Calculated properties

compound & symmetry & theory & mean density of states in a window of roughly ±0.2 eV centred on E$_{F}$ [states/eV per atom] & avg. Fermi velocity v$_{F}$ [10⁵ m/s] & directionally averaged bare plasma frequency [eV] & ρ$_{0λ}$ averaged over transport directions [10⁻¹⁶ Ω m²] \\
\hline
monoclinic ordered Zr$_{0.5}$Ti$_{0.5}$Ge & #10 & DFT-PBEsol & 0.474 & 3.395 & 3.927 & 15.85 \\